Simulation summary

Within r²SCAN, GaTaO3 (space group R3m) is found to have a theoretical density of 7.75 g/cm^3 and an E_coh of 6.16 eV per atom.
rhombohedral NaBaTiNbO6 (space group R3m) was studied in r²SCAN, where its theoretical density equals 5.19 g/cm^3, its energy relative to the most stable decomposition products equals 19 meV per atom and its E_coh equals 6.18 eV per atom.